Computed values

magnesite (MgCO3) in R-3c
functional: PBEsol
static relative permittivity: 6.9
measured: static permittivity 8.1 (291 K, at 200 kHz)

ZrHfTi2O8 in P-1, #2
functional: PBE
formation energy: -3.24 eV atom⁻¹

2H-SiGe
functional: SevenNet-l3i5 (machine-learned potential)
GH: 38.52 GPa
polycrystalline Young's modulus (Hill): 98.08 GPa
energy relative to the P3m1 phase: 26.00 meV per atom

rock salt caesium bromide in Fm-3m, #225
functional: revPBE
remark: doubtful
hole effective mass (harmonic mean over directions): 1.764 mₑ

Sn4S7Se in P3m1, #156, +3% uniaxial deformation along [0001]
functional: PBEsol+D3(BJ)
hole effective mass (harmonic mean over directions): 0.517 mₑ

CoAl2 in P-3m1, spins alternating (10-11) planes
functional: LDA
DOS within ~0.4 eV of EF: 0.662 states/eV per atom
largest on-site spin moment: 0.000 μB
total energy with respect to the ferromagnetically initialised solution: 1.51 meV per Co atom

GaBNP in P3m1, #156
functional: PET-OMat-S (machine-learned potential)
mean atomic volume: 12.1 Å3/atom

Zr2OsCo3 in R-3m, #166
functional: MACE-MPA-0 (machine-learned potential)
mean atomic volume: 14.7 Å3/atom

PtPdSe2S2, free-standing 2D crystal, uniaxial strain εxx = +1.5%, x ∥ shortest lattice vector
functional: HSE06@PBE
remark: doubtful
electron affinity χ: 4.33 eV

PdCuCoSn in P3m1, #156
functional: PET-OMat-S (machine-learned potential)
lowest zone-centre optic mode frequency (negative when imaginary): 97.50 1/cm

FeAuNi2 in R-3m, #166
functional: EAM (force field)
bulk modulus K: 133 GPa

Pb2SeTe in R-3m, #166, ε_biax = +1% in the (0001) plane
functional: PET-MAD-S 1.6 (machine-learned potential)
strain energy: 1.003 meV per atom
avg. in-plane stress (+ = tension): 0.496 GPa

SrHfO3 (strontium hafnium oxide) in Pm-3m, #221, fixed SrMoO3 cell
functional: PBE
average nearest-neighbor distance ⟨dNN⟩: 2.163 Å
average Hf-site bond length (6 nearest neighbors): 1.998 Å

KCu2NbSe4 in Ama2, #40
functional: SCAN
remark: doubtful
hole effective mass (harmonic mean over directions): 0.931 mₑ

K2CoTiO4 in Pmm2, #25
functional: vdW-DF-C09
total magnetic moment per atom: 0.01 Bohr magnetons per atom

Nb2W2Se7Te in Cm, -3% biaxial strain in the (100) plane
functional: PBE+D3(BJ)
maximum first-shell bond length around tellurium: 2.737 Å
perpendicular strain ε⊥ along the (100) normal: 1.524 %